Calculated properties

| Formula | Symmetry | Method | Heat of formation [eV/atom] |
|---|---|---|---|
| Sc6TaNbO14 | C2 | DFT (PBE) | -3.25 |